Calculated properties

At the G0W0 with spin-orbit coupling level, CdZn$_{2}$Te$_{3}$ (Cc) shows a calculated band gap of 1.96 eV.

According to r2SCAN+rVV10, Ta$_{6}$Nb (R$\bar{3}$) has a density of 15.63 g/cm³, an energy above competing phases of 5 meV/atom, a cohesive energy of 8.12 eV/atom and a states at Fermi level of 1.23 per eV per atom.

At the HSE06 with spin-orbit coupling where it matters, at 300 K level, Sn$_{3}$WO$_{6}$ (C2/c) (carriers: electrons) shows a density-of-states mass of the electrons in HSE06 of 1.17 mₑ.

At the DFT (r2SCAN) level, Ba$_{4}$Y$_{2}$Cu$_{6}$NiO$_{15}$ (Cmmm) shows a formation energy of -1.99 eV/atom.

According to DFT (r2SCAN), Zr$_{4}$Ga$_{2}$AlC$_{6}$ (P6$_{3}$/mmc) (non-spin-polarized) has a volume of 12.5 Å³/atom.

At the r2SCAN+U level, Fe2TiO5 (C2/c) shows a calculated band gap of 2.49 eV. Experimentally, Fe2TiO5 (Cmcm) has a band gap of 2.1 eV.

At the DFT (r2SCAN) level, the (0001) CaHf$_{3}$N$_{4}$ surface (P6$_{3}$/mmc) (remark: on (0001), with the saddle 0.30 eV below the gas) shows a barrier to splitting gaseous H2O in r2SCAN of 0.00 eV.

At the DFT (r2SCAN) level, BaNi2Al3 (Cmcm) shows a calculated band gap of 0.00 eV.

At the DFT (r2SCAN) level, K$_{2}$Zn$_{3}$O$_{4}$ (C2/c) shows a shear modulus of 30 GPa and a Young's modulus of 77 GPa.

At the r2SCAN+rVV10 level, TiTc$_{2}$Sb (Fm$\bar{3}$m) shows a bulk modulus of 233 GPa.

At the DFT-PBEsol level, SrNi$_{4}$As$_{2}$ (R$\bar{3}$m) shows a shear modulus of 27 GPa and a Young's modulus of 76 GPa.

According to DFT (r2SCAN), Sr$_{2}$In$_{2}$O$_{5}$ (Pnma) has a density of 5.73 g/cm³, an energy above competing phases of 46 meV/atom and a cohesive energy of 4.87 eV/atom.

At the r2SCAN+rVV10 level, NaInGeSe$_{4}$ (P2$_{1}$/c) shows a bulk modulus of 14 GPa.

According to DFT (r2SCAN), the (111) LaNbN$_{2}$ surface (Pnma) has a work function of 2.93 eV.

At the DFT (r2SCAN) level, LiAl5O8 (P4332) shows a density of 3.63 g/cm³, an energy above competing phases of -23 meV/atom and a cohesive energy of 6.25 eV/atom. In experiments on it, the density is 3.61 g/cm³ (zeta alumina, cubic).

At the DFT (r2SCAN) level, the (0001) HfZr$_{3}$O surface (R$\bar{3}$) shows a surface energy of 1.82 J/m2.

According to hybrid DFT (HSE06), Nd$_{2}$ZnPtO$_{6}$ (P2$_{1}$/c) (remark: without spin-orbit coupling) has a least vertical distance from the electrons' band to the next, near its edge, in HSE06, up to 5 eV of 0.00 eV.

At the DFT (r2SCAN) level, the (331) Pd$_{6}$CuSb surface (Fm$\bar{3}$m) shows a surface energy of 1.46 J/m2.

According to DFT (r2SCAN), Rh$_{6}$ZnIn$_{5}$ (Cmmm) has a shear modulus of 74 GPa and a Young's modulus of 194 GPa.

According to RPBE, CuSn$_{2}$Sb$_{3}$ (Cc) (compare: mixture) has a volume in RPBE of 33.95 Å³ per atom and a formation energy in RPBE of 0.004 eV per atom.

At the r2SCAN+rVV10 level, NaNd$_{5}$Se$_{8}$ (I$\bar{4}$) shows a formation energy of -2.15 eV/atom.

At the DFT (r2SCAN) level, lanarkite-type Pb$_{2}$MoO$_{5}$ shows an elongation of the equilibrium shape of 1.24, a flatness of the equilibrium shape of 1.313, a share of the equilibrium shape on its main form of face of 54 %, a mean surface energy of the equilibrium shape of 0.30 J/m², a formation energy of a 5 nm particle of -1.752 eV per atom and a sphericity of the equilibrium shape of 0.88.

According to r2SCANh, Zn$_{2}$SiO$_{4}$-IV has a calculated least direct gap of 4.35 eV, a density of 4.62 g/cm³ and an energy above competing phases of 47 meV/atom. Experimentally, Zn2SiO4 (willemite, R-3) has a band gap of 5.4 eV and a density of 3.9 g/cm³.

According to r2SCAN+rVV10, Ba$_{3}$Cr$_{2}$O$_{8}$ (R$\bar{3}$m) (remark: the magnetic order is undecided) has a magnetic moment of 0.00 μB/atom.